At the rev-vdW-DF2 level, Ta((CH3)3CN) adsorbed on N-terminated ε-TaN(10-11) shows a shortest Ta–N bond length between adsorbate and surface of 2.00 Å, a shortest tantalum-tantalum bond from adsorbate to surface of 2.68 Å, a shortest N–Ta bond length between adsorbate and surface of 2.14 Å, a length of the longest C-C bond within the adsorbed species of 1.55 Å, a Ta–N bond distance in the adsorbate of 2.06 Å and a C–N bond distance in the adsorbate of 1.51 Å.
According to r²SCAN, an O vacancy (charge +1; the missing O was bonded to 2 Ga; nearest metals Ga at 1.8 Å, Ga at 1.9 Å, Ga at 2.6 Å, Ga at 3.6 Å and Ga at 3.6 Å) in glassy Ga2O3 (remark: not checked against measurements; a learned potential made the glass; the structure isn't a minimum in HSE06; this form is never the stable one in HSE06) has an overall ESR hyperfine broadening from In, Ga and H nuclei (standard deviation σ) of 83.0 mT, an overall ESR hyperfine broadening from In, Ga and H nuclei (standard deviation σ, single dominant nucleus excluded) of 9.7 mT and a PR_spin (fraction of cell, ≈180 atoms) of 0.029.
At the LAK level, monoclinic Nb6C5 in C2/m (r2SCAN structure, axes c < a < b) shows a resistivity times electron mean free path (same λ for all states, from the directional mean of the conductivity) of 16.5 ×10⁻¹⁶ Ω m².
At the ωB97M-V//ωB97X-D3(BJ) level, the gas-phase dissociation RuCl2⁻ → RuCl + Cl⁻ (remark: not checked against measurements) shows a D(0 K) of 2.97 eV.